{"formula": "hafnium molybdenum nitride (HfMoN2)", "sg": "P-6m2", "case": "(11-20) surface plane, 6.0 Å slab", "xc": "DFT-PBEsol", "average nearest-neighbor distance ⟨dNN⟩ [Å]": 2.065, "distance between the top and bottom atomic planes of the slab [Å]": 4.525, "shortest interatomic distance [Å]": 1.999}
{"formula": "barium titanium niobium sulfide (Ba2TiNbS6)", "sg": "P-3m1", "case": "(10-10) surface plane, 11.7 Å slab", "xc": "DFT-PBEsol", "surface formation energy [J/m^2]": 0.3}
{"formula": "HfWN2", "sg": "Pmm2", "xc": "DFT-PBEsol", "lattice constant a [Å]": 2.868, "cell parameter along the b axis [Å]": 2.933, "c-axis lattice parameter [Å]": 5.096}
{"formula": "PbSb2O3S3", "sg": "Cm", "case": "Sn_Sb, 1 in every 6 substituted", "xc": "LAK", "total spin moment per cell [Bohr magnetons]": 1, "largest local spin magnetic moment μ_spin [Bohr magnetons]": 0.302}
{"formula": "rhombohedral diantimony tritelluride", "sg": "R-3m", "case": "neutral Sb_i, 35 atoms/cell", "xc": "DFT (LDA)", "computed energy separation between the highest filled and lowest empty states [eV]": 0.000}
{"formula": "FeAs4", "sg": "C2/c", "xc": "DFT (r2SCAN)", "remark": "doubtful: it includes the strain energy of another functional's geometry", "ΔHf [eV/atom]": -0.1}
{"formula": "tantalum(III) nitride", "case": "(11-20) surface slab, ~7 Å thick", "xc": "DFT (r2SCAN)", "electronic DOS in a window of about ±0.2 eV centered on the Fermi energy [states/eV per atom]": 0.491}
{"formula": "half-Heusler MgAuSn", "xc": "DFT-PBE", "electronic DOS in a window of about ±0.4 eV centered on the Fermi energy [states/eV per atom]": 0.322}